Q: What does N12-SX give for an ultrathin sheet of AuPS2 (remark: doubtful)?
A: The VBM depth below vacuum is 5.37 eV.

Task: estimate the DFT (r2SCAN) result for As substituting for S (next to 1 Ag, 2 Cr and 1 Ti) in AgCrTiS4 (space group I212121) (1 in 16) (remark: doubtful: the moment doesn't fit the electron count, so bands are partly filled on this k-mesh).
Answer: total spin magnetic moment of the cell 11.33 μ_B and maximum atom-resolved spin moment 2.884 μ_B

Task: estimate the DFT (PBEsol) result for W_Hf in Ir3HfCa2 (space group #194) (25% W).
Answer: mean density of states in a window of roughly ±0.4 eV centred on EF 0.634 states/eV per atom

Task: estimate the hybrid DFT (HSE06) result for a (100)-oriented surface of CdO (space group #140) (7.6 Å film).
Answer: electron affinity 4.19 eV

Task: estimate the DFT (PBEsol) result for Zn2AuEuGe (space group #42).
Answer: cell parameter a 5.892 Å, b-axis length 5.918 Å, lattice parameter c 11.02 Å, density 9.544 g/cm^3, mean nearest-neighbour (NN) spacing 2.662 Å and mean interatomic distance between europium and its 16 nearest neighbouring atoms 3.335 Å

Q: What does r²SCAN+SOC give for In3CuPt2La3 (space group #189) (remark: doubtful: it includes the strain energy of another functional's geometry)?
A: The formation energy per atom is -0.91 eV per atom.

Q: What does SevenNet-0 (machine-learned potential) give for PbNb4Ta4 (space group #44)?
A: The mean atomic volume is 18.8 Å3/atom.

Task: estimate the OFR2 result for S_O (next to 2 As and 1 Ru) in RuAsO4 (space group #109) (1 in 16) (remark: doubtful: it includes the strain energy of another functional's geometry).
Answer: substitution energy E_sub 3.07 eV

Q: What does PET-OMat-S (machine-learned potential) give for VCaRbI6 (space group #149)?
A: The bulk modulus is 9 GPa.

Q: What does DFT (PBEsol) give for V_Cd× in ordered Cd0.25Zn0.75S0.5Se0.5 (space group #160) (32-atom cell, from the pure elements) (remark: doubtful)?
A: The energy of formation is 3.43 eV.

Task: estimate the DFT (r2SCAN) result for V_Si× (9-fold site) in ZrCo6Si4 (space group #187) (33-atom cell, from the pure elements).
Answer: energy of formation 4.26 eV

Q: What does PBEsol+DMFT give for Rh3Mn2Si (space group #65)?
A: The largest paramagnetic-state d-shell local moment at long times is 3.954 μ_B and the largest instantaneous d-shell magnetic moment is 4.056 μ_B.